We ran DD-PBE0 on HSE06 geometries on a pair made of a lanthanum dopant on an aluminum site and an yttrium dopant on an aluminum site (LaAl–YAl) in corundum (alumina) (charge +1, spin 1/2, about C1 symmetry) and found that its net spin on all the Al atoms is -0.01 electrons, its net spin on all the La atoms is 0.03 electrons, its net spin on all the O atoms is 0.99 electrons and its net spin on all the Y atoms is -0.01 electrons.
We ran PBEsol on HSE06 geometries on Zr on Al's site next to Zr on Al's site in wurtzite AlN in P63mc (charge +1, spin 1/2, about Cs symmetry) and found that its net spin on all the Al atoms is 0.14 electrons, its net spin on all the N atoms is 0.30 electrons and its net spin on all the Zr atoms is 0.56 electrons.